Calculated properties

When a reconstructed hydroxylated tetragonal SrTiO$_{3}$(001), SrO-terminated, with OH bridging two Sr and lattice OH, after adsorbing 6.6 HCl per nm² (1.21 nm² cell) is calculated with r²SCAN+rVV10 (remark: a rebuilt layer, which a real surface needn't reach; from a provisional projection), the mean H-O ICOHP (added H bonded to 1 O) is -9.24 eV and the mean H-O bond order ICOBI (added H bonded to 1 O) is 0.76.